Compound; Space group; Case; Theory; Remark; DOS near EF (about ±0.2 eV) [states/eV per atom]
trigonal SiC; P3m1; at 0.5 GPa; GFN1-xTB (tight binding); doubtful: it relaxed to a cell whose proportions differ from the given one's by over 8%; 0.204
orthorhombic TiMoVN3; Imm2; at 9 GPa; WC; -; 0.611
NbZrS2Te2; -; atomically thin sheet; r2SCAN+rVV10; -; 0.562
WMoN2; P63/mmc; -1.5% biaxial strain in the (0001) plane; rSCAN; -; 0.305